Q: What does PBEsol give for monoclinic Ba2BiTaO6 (C2/m) (+2% uniaxial strain along [100], other dimensions held)?
A: The softest optical mode frequency at q = 0 (negative if unstable) is 38.98 1/cm, the average high-frequency dielectric constant is 5.700 and the polarization-averaged long-wavelength refractive index is 2.388.

Q: What does vdW-DF-C09 give for Ti5In2 (C2/m) (-3% uniaxial strain along [001], other dimensions held)?
A: The calculated energy gap is 0.00 eV.

Task: estimate the r2SCAN result for rhombohedral Y5N (R-3m).
Answer: compression modulus 54 GPa

Q: What does LDA give for hcp Ru (P63/mmc) (-1.6% biaxial strain in the (0001) plane) (remark: doubtful)?
A: The ΔE vs. the undeformed cell is 16.37 meV/atom.